First-principles data

low-density amorphous InGaZnO₄ (mass density 5.53 g/cm³) containing an H_i defect, 168-atom sample no. 5, Fermi level at the conduction band minimum, against ½H2
functional: HSE06
remark: a learned potential made the glass; not checked against measurements; includes a lasting rearrangement of the glass
lowest formation energy over all sites for a hydroxyl next to two trapped electrons at charge -1: -0.47 eV